Simulation summary

compound & space group & case & method & remark & result \\
\hline
amorphous mixed oxide of indium, gallium and zinc in the atomic proportions 2:3:1 & - & O atom (bonded to 2 In and 1 Zn; to 2 In, 1 Ga and 1 Zn without the defect; 2.24 Å from the defect) at an O vacancy (charge +2; the missing O was bonded to 2 In and 2 Zn; nearest metals In at 1.8 Å, Zn at 2.0 Å, Zn at 2.3 Å, In at 3.0 Å and Ga at 3.3 Å) & LAK on r2SCAN geometries & such values missed their lab check; a learned potential made the glass & ¹⁷O NMR quadrupolar coupling parameter C_Q 5.21 MHz \\
reaction Rh(MeCp)* + O* → Rh* + cyclo[C(CH3)(O)CHCHCHCH]* on Rh(100) & - & - & harmonic transition-state theory on rev-vdW-DF2 & this method missed its lab check on barriers; a ligand is bound by another atom than usual; an adsorbate's ring lies on the surface, and has nearly left its metal; the saddle is only one stage's, and another may be higher; DFT didn't follow the whole path & log10 of the forward rate constant in s⁻¹ at 200 °C, per site at unit coverages -7.1; log10 of the forward rate constant in s⁻¹ at 300 °C, per site at unit coverages -3.6; log10 of the forward rate constant in s⁻¹ at 400 °C, per site at unit coverages -1.2 \\
nitrided SiO2 on the polar faces of 4H-SiC & - & interstitial H (charge 0; spin moment 1 μB; 2.1 Å into the 4H-SiC from the interface at the C face (000-1) of 4H-SiC; nearest its centre are H at 0.0 Å, C at 1.1 Å and C at 1.9 Å) in a stack & PBEsol on HSE06 geometries & atoms' shifts narrowly missed their lab check; one small model of the interface & initial-state C 1s BE shift due to the defect for the atom with the higher of 2 distinct values 2.4 Å from its center -0.07 eV; initial-state contribution to the defect-induced Si 2p binding-energy shift of an atom 2.4 Å from the defect's center -0.17 eV; initial-state contribution to the defect-induced Si 2p binding-energy shift of an atom 2.5 Å from the defect's center -0.11 eV; initial-state contribution to the defect-induced N 1s binding-energy shift of an atom 2.9 Å from the defect's center 0.30 eV; initial-state contribution to the defect-induced Si 2p binding-energy shift of an atom 2.9 Å from the defect's center 0.00 eV; initial-state contribution to the defect-induced C 1s binding-energy shift of an atom 3.2 Å from the defect's center -0.14 eV \\
cubic BN (F-43m) with O/(O+N) = 1.56% (1.3×10²¹ cm⁻³) & - & periodic array of neutral dopants, at the undoped r2SCAN lattice, no spin-orbit coupling & TASK on r2SCAN geometries & not checked against measurements & Fermi energy measured from the bottom of the conduction band for rigid filling of the undoped host bands with as many electrons 0.508 eV; N(EF) of the undoped host with rigid bands filled to the same electron concentration 4.1e+21 per eV per cm³ \\
Ru(0001), with a quarter layer of O in hcp hollows (2×2) & - & band of the bend of CH bonded to two C and Pt (the 6th highest in wavenumber of 7 such; 2 modes per cell) at the reacting site after the step Pt(MeCp)Me3 → Pt(MeCp)Me2* + Me*, 1.0 nm² cell & DFT (PBEsol) & such values missed their lab check in r2SCAN+rVV10; the product may have lower forms & mean harmonic wavenumber weighted by IR intensity 868 cm⁻¹ \\
Nb_5 cluster adsorbed on Ti(0001) & - & lowest form found, unreacted with the surface & RPBE & the same calculation in r2SCAN+rVV10 missed its lab check; the slab's magnetism may be an artefact & island binding energy per atom with respect to well-separated adatoms (> 0 if bound) 0.80 eV; dissociation energy for loss of one atom as an isolated adatom 0.86 eV; energy per atom relative to the bulk metal 0.63 eV; energy released per atom on forming the adsorbed cluster from free gas-phase atoms (positive if exothermic) 5.75 eV; binding energy relative to separate adsorbed clusters of 3 and 2 atoms (positive if bound) 0.84 eV \\
decomposition of chemisorbed or physisorbed TiCl4 to surface-bound TiCl3 and Cl on Si/Ti-terminated Ti5Si3(0001) & - & - & optB88-vdW//rev-vdW-DF2 & this method puts whole depositions too far uphill; the program warned about an electronic state & ΔE_rxn (species adsorbed separately) -2.17 eV \\
α-cristobalite SiO2(101) with 4.9 single silanols per nm² & - & band of the antisymmetric N-C stretch of CH3 bonded to N (the highest in wavenumber of 3 such; one mode per cell) at the reacting site after the step Hf-O-H* + SiH(NMe2)3 → Hf-O-SiH(NMe2)2* + HNMe2 (earlier: HfCl4 binds at O-H and loses Cl as HCl, then H2O replaces the grafted group's Cl with OH, releasing HCl (three times)), 1.6 nm² cell & DFT (PBEsol) & not checked against measurements; the product may have lower forms & surface-normal component of the infrared intensity per cell 52 km/mol \\
one Pt atom adsorbed on the Cu(100) slab with an applied equibiaxial tensile strain of 3% & - & - & r2SCAN+rVV10 & - & minimum adatom–Cu distance in the ground-state adsorption geometry 2.44 angstrom; adatom z coordinate at its ground-state site, with the clean surface's topmost atom at z = 0 1.52 angstrom; Bader charge at the most stable site -0.58 e; Hirshfeld spin moment (absolute value) of the adsorbed atom at its global-minimum adsorption site 0.00 μB \\
cubic InAs & F-43m & under a constant hydrostatic pressure of 8 GPa, in tension along [100], other stresses relaxed, stress and strain counted from the hydrostatic state & RPBE & - & tensile Cauchy stress σ at a strain of 15% 8.79 GPa; tensile Cauchy stress σ at a strain of 17.5% 10.4 GPa \\
gallium zinc oxide (amorphous, 1 Ga per 2 Zn) & - & O atom (bonded to 1 Ga and 2 Zn; 3.51 Å from the defect) at an O vacancy holding two H (charge +2; as one H on metal and a hydroxyl; the missing O was bonded to 1 Ga and 3 Zn; nearest metals Zn at 1.7 Å, Zn at 2.0 Å, Zn at 2.9 Å, Ga at 3.0 Å and Zn at 3.1 Å) & HSE06 on r2SCAN geometries & such values missed their lab check; a learned potential made the glass; includes a lasting rearrangement of the glass & ¹⁷O NMR quadrupolar coupling parameter C_Q 5.71 MHz \\
AlN & - & vacancy-gallium pair (V_Al–Ga_Al), net spin 2 μB at charge +1 and 3 μB at charge 0 & r2SCAN meta-GGA & may be a broken-symmetry spin state; such energies were too low in their lab check & vertical emission energy for radiative electron capture at charge state +1 4.17 eV; vertical excitation energy from the VBM to the defect level, initial charge state +1 0.74 eV \\
an intermediate of the gas-phase ligand exchange TaCl5 + Ga(CH3)3 → Ta(CH3)Cl4 + Ga(CH3)2Cl & - & singlet, with both the old and the new bonds & ωB97M-V//ωB97X-D3(BJ) & not checked against measurements & H − H(separated reactants) at 298 K -50.3 kJ mol⁻¹ \\
bilayer of GaSe-type GaInS2 (S-In-Ga-S from the bottom) on SnS2 in AbC AbbA stacking & - & sites lettered from the bottom, anions in capitals, strained to a common lattice & HSE06 on r2SCAN+rVV10 geometries & not checked against measurements & theoretical band gap 2.07 eV \\
monoclinic HfO2 & - & sulfur-calcium pair (S_O–Ca_Hf), charge +1, spin 1/2, on the O site with 3 Hf at a mean 2.08 Å, about C1 symmetry, nucleus: O with 4 Hf at 2.12 to 2.28 Å, 2.82 Å from the atom with the most spin & DD-PBE0 on HSE06 geometries & this charge is never the stable one & ¹⁷O Fermi contact term -4.38 MHz; anisotropic ¹⁷O hyperfine coupling constant b (A∥ = a + 2b) -2.03 MHz; quadrupolar coupling constant χ of oxygen-17 -0.95 MHz; atomic spin population (Voronoi partitioning) 0.012 electrons \\
4H-SiC(0001) with 1 ML H (one per top Si) & - & reaction Si-H* + InMe3 → Si-InMe2* + CH4 (ligand exchange on a hydrogen-ended surface), 0.98 nm² cell & r2SCAN+rVV10 & on the hexagonally stacked one of this polytype's two terraces & ΔZPE (adsorbed reactants → transition state) -0.04 eV; zero-point correction to ETS − E(separated reactants) -0.01 eV; zero-point energy correction to the adsorption energy before reaction 0.04 eV; ZPE(separated products) − ZPE(separated reactants) 0.08 eV \\
Lu2Ni2In & Cmmm & (111) top surface, current along [10-1], single crystal with fully diffuse surfaces, with the a axis shorter than b & r2SCAN + a Boltzmann size-effect model & not checked against measurements; its bulk resistivity comes from a calculation that missed its lab check & square-wire resistivity at 295 K and 5 nm linewidth 32.8 uOhm cm; square-wire resistivity at 295 K and 10 nm linewidth 21.8 uOhm cm; square-wire resistivity at 295 K and 20 nm linewidth 16.2 uOhm cm \\
surface reaction SiH2Cl2* → SiH2Cl* + Cl* over PtSi(011), Si-terminated, axes b < a < c, with a preadsorbed F density of 5.1 per nm² & - & 1.58 nm² cell & harmonic transition-state theory on optB88-vdW//rev-vdW-DF2 & the same calculation in rev-vdW-DF2 missed its lab check on clean surfaces' barriers; the surface itself rearranges; the layer rearranges into a higher form than its reference, and a lower one may exist & lg(k_rev/s⁻¹) at 300 °C, site-normalised, unit coverages 2.7 \\
reaction AlH2(Me-amd)* → AlH(Me-amd)* + H* on Al-terminated NiAl(100) & - & Me-amd: N,N'-dimethylacetamidinate & r2SCAN+rVV10//rev-vdW-DF2 & the same calculation in rev-vdW-DF2 missed its lab check & transition-state energy relative to the adsorbed reactant 0.68 eV; Ea,app (from the gas-phase reactant) -3.34 eV \\
cubic BaZrO3 & Pm-3m & cleavage fracture on (110) planes, cubic perovskite structure, a cut that shares one atomic plane's atoms between the two sides, with O outermost on both sides & PBEsol on rescaled r2SCAN geometries & not checked against measurements & relaxed W_sep (1×1 cell, total for the two surfaces) 2.58 J/m² \\
Fe_2/Ge(100)-p(2×2), clean, asymmetric dimers & - & lowest form found, including any reaction with the surface & rev-vdW-DF2 & the same calculation in r2SCAN+rVV10 missed its lab check; may include a change of the surface itself; an atom lies within the surface; includes the cost of raising sunken adatoms to the surface; it reacts with the surface, and a lower structure may well be missing & island binding energy per atom with respect to well-separated adatoms (> 0 if bound) -0.35 eV \\
interstitial fluorine in low-density amorphous InGaZnO4 (4.75 g/cm³) & - & mean over sites & HSE06 + transition-state theory with r2SCAN prefactors & a learned potential made the glass; not checked against measurements; a lower hop is often missed; one hop doesn't show how mobile it is; leaves out hops that are too fast for the theory, which lowers the mean & log₁₀(k/s⁻¹) for the lowest-barrier F hop to another site, q = -1, 100 °C 0.5; log₁₀(k/s⁻¹) for the lowest-barrier F hop to another site, q = -1, 250 °C 4.0; log₁₀(k/s⁻¹) for the lowest-barrier F hop to another site, q = -1, 400 °C 6.0 \\
gallium zinc oxide (amorphous, 2 Ga per 1 Zn) & - & Ga atom (bonded to 4 O; 3.48 Å from the defect) at interstitial H (charge -1; as H on metal; nearest metals Zn at 1.7 Å, Ga at 1.7 Å, Ga at 2.8 Å, Ga at 3.0 Å and Ga at 3.4 Å) & LAK on r2SCAN geometries & such values missed their lab check; a learned potential made the glass; usually not the lowest form at this charge & quadrupole interaction constant C_Q of the ⁷¹Ga nucleus -17.3 MHz \\
bare Pt(111) & - & reaction WF5* → WF4* + F* (further dissociation; following WF6 → WF5* + F*; the grafted W is bonded to one Pt of the surface), 1.07 nm² cell & RPBE//r2SCAN+rVV10 & not checked against measurements; its electronic state is in doubt & energy of reaction 0.99 eV \\